## the reaction Mo(PhEt)2* → Mo(cyclo[C(CHCH3)CHCHCHCHCH])(PhEt)* + H* on Mo(321) precovered with 7.8 H per nm², 1.67 nm² cell, PhEt: ethylbenzene
optB88-vdW//rev-vdW-DF2 results
remark: the same calculation in rev-vdW-DF2 missed its lab check on clean surfaces' barriers; any barrier to entering the layer is left out
energy of the transition state relative to the gas-phase reactant: -3.98 eV

## CH₃CH₂I(ads) → CH₂CH₂I(ads) + H(ads) on Me-amd-precovered (3.1 nm⁻²) Ru(0001), 1.59 nm² cell, Me-amd: N,N'-dimethylacetamidinate
r2SCAN+rVV10//rev-vdW-DF2 results
remark: the same calculation in rev-vdW-DF2 missed its lab check on clean surfaces' barriers; any barrier to entering the layer is left out; only an estimate, as no saddle converged; a reactant or product has no intact minimum; further bonds break past the saddle
energy of the transition state relative to the gas-phase reactant: -0.14 eV

## elementary step N₂H₄* → 2 NH₂* over Ir(111) in the presence of 3.1 coadsorbed acac ligands per nm², 1.61 nm² cell, acac: acetylacetonate
RPBE//rev-vdW-DF2 results
remark: the layer has a lower arrangement that the search missed; the search may have missed a lower arrangement of the layer; any barrier to entering the layer is left out
energy of the transition state relative to the gas-phase reactant: 0.84 eV

## decomposition of SiHCl₃* to SiHCl₂* + Cl* on the Ni/Si termination of NiSi(111) in the presence of preadsorbed nickel (7.8 atoms/nm²), surface cell area 1.16 nm²
r2SCAN+rVV10//rev-vdW-DF2 results
remark: the same calculation in rev-vdW-DF2 missed its lab check on clean surfaces' barriers; only an estimate, as no saddle converged
energy of the transition state relative to the gas-phase reactant: -1.76 eV

## the reaction AlH3(N(CH3)3)* → AlH3* + N(CH3)3* on Al/Ir-terminated IrAl(110) precovered with 2.9 PF3 per nm², 1.02 nm² cell
RPBE//rev-vdW-DF2 results
remark: only an estimate, as no saddle converged
energy of the transition state relative to the gas-phase reactant: -1.06 eV
energy of the transition state less that on the clean surface, both relative to the gas: 0.98 eV

## reaction Rh(MeCp)(chd)* → Rh(cyclo[C(CH2)CHCHCHCH])(chd)* + H* on Rh(100), chd: 1,3-cyclohexadiene
RPBE//rev-vdW-DF2 results
energy of the transition state relative to the gas-phase reactant: 0.60 eV

## decomposition of SiClF₃* to SiF₃* + Cl* over silicon-terminated tetragonal WSi₂(112) with preadsorbed fluorine (9.6 atoms/nm²), surface cell area 1.24 nm²
r2SCAN+rVV10//rev-vdW-DF2 results
remark: the same calculation in rev-vdW-DF2 missed its lab check on clean surfaces' barriers; the barrier may be too high, as the path starts above the reactants' lowest state; the surface itself rearranges; the layer rearranges into a higher form than its reference, and a lower one may exist; may include a further rebuilding of the surface
energy of the transition state relative to the gas-phase reactant: 1.87 eV
energy of the transition state less that on the clean surface, both relative to the gas: 1.59 eV

## AlCl dissociation (AlCl* → Al* + Cl*) on RhAl(110), Al/Rh terminated, at a P precoverage of 7.9 per nm², surface cell area 1.01 nm²
RPBE//rev-vdW-DF2 results
remark: the layer has a lower arrangement that the search missed; the barrier may be too high, as the path starts above the reactants' lowest state; the surface itself rearranges; counts from the reactant's rearranged layer; the top may be too high, as its layer is in a higher form than the reactant's; the search may have missed a lower arrangement of the layer
energy of the transition state relative to the gas-phase reactant: 0.58 eV
energy of the transition state less that on the clean surface, both relative to the gas: 1.98 eV